Computed values

* HfN$_{2}$Sr (P4/nmm): r²SCAN calculated band gap 2.0 eV